First-principles data

| formula | system | theory | remark | result |
|---|---|---|---|---|
| hydroxylated (0001) surface of α-quartz SiO2 with 9.7 geminal Si-OH groups per nm² | etch step (*O)Si(OH)3 + H2O(g) + NH3(g) → *OH + NH3(g) + Si(OH)4(g) (H2O breaking the last Si-O back bond, with NH3 as the proton's relay; once the site has reacted with 1 H2O), periodic slab with a lateral area of 1.44 nm² | r2SCAN+rVV10 | not checked against measurements | ΔE_ads of the co-adsorbed reactant pair (negative if favorable) -1.31 eV |
| β-Si3N4(0001) with 6.0 F and 6.0 NH per nm² | etch step (*N)2(*NH)SiF + HF(g) + HF(g) → (*N)2SiF2···*NH2 + HF(g) (HF adding across the Si-N back bond (to *NH), with a second HF as the proton's relay), 1.50 nm² cell | rev-vdW-DF2//r2SCAN+rVV10 | not checked against measurements | ΔE_ads of the co-adsorbed reactant pair (negative if favorable) -0.65 eV; net energy change from isolated reactants to isolated products 0.23 eV; reaction energy before product desorption (relative to isolated reactants) -0.12 eV; desorption energy of the gas-phase product 0.36 eV |
| (2×1) Si(100) with H on every dimer atom, one each | etch step (*Si)2(*SiH)SiF + HF(g) + HF(g) → (*Si)(*SiH)SiF2 + *SiH + HF(g) (HF breaking the Si-Si back bond, with a second HF as the proton's relay), lateral cell area of 1.18 nm² | HSE06-D3(BJ)//r2SCAN+rVV10 | not checked against measurements | pre-reaction coadsorption energy of both molecules, negative when bound -0.69 eV; energy of reaction between the separated reactants and the separated products -0.64 eV; ΔE from separated reactants to adsorbed products, prior to desorption -0.88 eV; desorption energy (E_des) of the gas-phase product 0.24 eV |
| Ge(111) surface with each topmost Ge atom bonded to one H atom | etch step (*Ge)SiI3 + HF(g) + H2O(g) → *GeH + H2O(g) + SiI3F(g) (HF breaking the last Si-Ge back bond, with H2O as the proton's relay), periodic slab with a lateral area of 1.25 nm² | HSE06-D3(BJ)//r2SCAN+rVV10 with a ωB97M-V cluster correction | not checked against measurements | ΔE_ads of the co-adsorbed reactant pair (negative if favorable) -0.73 eV; net energy change from isolated reactants to isolated products -0.38 eV; reaction energy before product desorption (relative to isolated reactants) -1.07 eV; total desorption energy of the two gaseous products 0.69 eV |
| amorphous Al2O3 surface with 7.2 OH nm⁻² | etch step *Al + *OH + HF(g) + H2O(g) → *Al-F + H2O(g) + H2O(g) (HF turning OH into H2O, with H2O as the proton's relay), lateral cell area of 1.11 nm² | RPBE//r2SCAN+rVV10 | not checked against measurements; one patch of a glass that a learned potential made; the surface is metastable, as it has a lower form | pre-reaction coadsorption energy of both molecules, negative when bound -0.73 eV; energy of reaction between the separated reactants and the separated products -0.57 eV; overall reaction energy at the most favorable site found, separated reactants to separated products -0.76 eV; ΔE from separated reactants to adsorbed products, prior to desorption -0.64 eV |
| AlN(0001), with three F for every four top Al atoms | etch step *AlF + *N + HF(g) + H2O(g) → *AlF-F + *N-H + H2O(g) (HF splitting its H-F bond over AlF and N, with H2O as the proton's relay), site with one N initially coordinated to four Al (1.91, 1.93, 1.94, 1.95 Å), 1.00 nm² surface cell | RPBE//r2SCAN+rVV10 | not checked against measurements; the polar slab has an unscreened field | ΔE_ads of the co-adsorbed reactant pair (negative if favorable) -2.49 eV |
| 2×1-reconstructed Si0.5Ge0.5(100) surface, one H per dimer atom | etch step (*Si)2(*SiH)GeF + HF(g) + H2O(g) → (*Si)(*SiH)GeF2 + *SiH + H2O(g) (HF breaking the Ge-Si back bond, with H2O as the proton's relay), initial Ge site coordination: 1 F at 1.76 Å + 3 Si at 2.40/2.41/2.45 Å, A_cell = 1.22 nm² | RPBE//r2SCAN+rVV10 | not checked against measurements; one random arrangement of the alloy | pre-reaction coadsorption energy of both molecules, negative when bound -0.38 eV |
| amorphous InGaZnO4 surface with 6.9 OH nm⁻² | etch step *In + *OH + HF(g) + NH3(g) → *In-F + H2O(g) + NH3(g) (HF turning OH into H2O, with NH3 as the proton's relay, with its F going to In), lateral cell area of 1.16 nm² | r2SCAN+rVV10 | not checked against measurements; one patch of a glass that a learned potential made; the surface is metastable, as it has a lower form | pre-reaction coadsorption energy of both molecules, negative when bound -1.59 eV; overall reaction energy at the most favorable site found, separated reactants to separated products -0.45 eV; ΔE from separated reactants to adsorbed products, prior to desorption -1.86 eV |